We ran DD-PBE0 + transition-state theory with r2SCAN prefactors on an O vacancy in amorphous InGaZnO4 of low density (5.24 g/cm³) (mean over sites) (remark: a learned potential made the glass; not checked against measurements) and found that its log10 of the lowest-barrier hop's rate per second (charge +2, the vacancy moves, at 100 °C) is 3.1, its log10 of the lowest-barrier hop's rate per second (charge +2, the vacancy moves, at 250 °C) is 6.0 and its log10 of the lowest-barrier hop's rate per second (charge +2, the vacancy moves, at 400 °C) is 7.6.
When a molecule of H$_2$ occupying an interstice in an amorphous oxide of Ga and Zn in the atomic ratio 2:1 (averaged over sites bordering voids) is calculated with DD-PBE0 + transition-state theory with r2SCAN prefactors (remark: a learned potential made the glass; not checked against measurements), the log10 of the lowest-barrier hop's rate per second (charge 0, H2 moves to another place, at 100 °C) is 1.1, the log10 of the lowest-barrier hop's rate per second (charge 0, H2 moves to another place, at 250 °C) is 4.2 and the log10 of the lowest-barrier hop's rate per second (charge 0, H2 moves to another place, at 400 °C) is 5.9.